Calculated properties

Crystal	Space group	Method	Density of states within about 0.2 eV of the Fermi energy [states/eV per atom]	Fermi velocity averaged over the Fermi surface [10⁵ m/s]
HgSnNAs	R3m	PBEsol	0.524	3.577